DFT results

Compound	System	Functional	¹⁷O A_iso [MHz]	Uniaxial hyperfine constant b of the oxygen-17 nucleus (A∥ = a + 2b) [MHz]	¹⁷O NQCC [MHz]	Atomic spin population (Voronoi partitioning) [electrons]
alpha-Al2O3	F–Zn defect pair (F_O–Zn_Al), charge +1, spin 1/2, about C1 symmetry, nucleus: O with 4 Al at 1.87 to 2.03 Å, 2.51 Å from the atom with the most spin	PBEsol on HSE06 geometries	-8.31	-20.1	-1.03	0.125